Calculated properties

crystal; space group; case; theory; result
CoMn3; Fm-3m; substitutional iron impurity at the manganese site (FeMn) (next to 8 Mn), on 1 of 24 sublattice sites; PBEsol+DMFT; "largest local d moment surviving at long times in the paramagnet 2.440 Bohr magnetons; highest instantaneous on-site magnetic moment of the d electrons 2.949 Bohr magnetons"
RuMgCa2O6; C2/m; neutral vacant ruthenium site (VRu), 40-atom host supercell; PBEsol+DMFT; "largest local d moment surviving at long times in the paramagnet 1.404 Bohr magnetons; highest instantaneous on-site magnetic moment of the d electrons 2.044 Bohr magnetons"
V5S8 (pentavanadium octasulfide); C2/m; substitutional lutetium impurity at the vanadium site (Lu_V) (site 3 of 3), on 1 of 10 sublattice sites; PBEsol+DMFT; "largest local d moment surviving at long times in the paramagnet 2.177 Bohr magnetons; highest instantaneous on-site magnetic moment of the d electrons 2.546 Bohr magnetons"
CoIr2Sc3(10-10) surface; P-3m1; 3.9 Å thick film; PBEsol+DMFT; "largest local d moment surviving at long times in the paramagnet 0.187 Bohr magnetons; highest instantaneous on-site magnetic moment of the d electrons 1.430 Bohr magnetons; QP mass enhancement 1.115"
Mo2TaTi; P4mm; -; PBEsol+DMFT; "largest local d moment surviving at long times in the paramagnet 0.143 Bohr magnetons; highest instantaneous on-site magnetic moment of the d electrons 1.764 Bohr magnetons"
Sn2Ga3RhY3; P-62m; -; PBEsol+DMFT; "largest local d moment surviving at long times in the paramagnet 0.060 Bohr magnetons; highest instantaneous on-site magnetic moment of the d electrons 1.200 Bohr magnetons; QP mass enhancement 1.026"
YMnNiGe2; I-4m2; -; PBEsol+DMFT; "largest local d moment surviving at long times in the paramagnet 2.991 Bohr magnetons; highest instantaneous on-site magnetic moment of the d electrons 3.268 Bohr magnetons"
A15 triniobium aluminide; -; substitutional cadmium impurity at the aluminum site (CdAl), doped with 25% cadmium; PBEsol+DMFT; "largest local d moment surviving at long times in the paramagnet 0.175 Bohr magnetons; highest instantaneous on-site magnetic moment of the d electrons 1.752 Bohr magnetons"